DFT results

Task: estimate the DFT-r2SCAN result for gadolinium gold oxide (GdAu3O6) (R-3).
Answer: density 9.85 g/cm^3, formation energy ΔE_cp relative to the most competing phases 126 meV/atom and atomization energy per atom 4.11 eV/atom